Crystal  Symmetry  Method  Remark  Formation energy per atom [eV per atom]
Cd3 Pb1 Se2 Sn1 Te3  #5  DFT-HSE06  doubtful: it includes the strain energy of another functional's geometry  -0.43
As1 Cu1 S1 Si1  #160  DFT-r2SCAN  -  -0.37
Mo4 Ta5  #139  r2SCAN-L  doubtful: it includes the strain energy of another functional's geometry  -0.16
Au6 La1  #15  r2SCAN+SOC  doubtful: it includes the strain energy of another functional's geometry  -0.49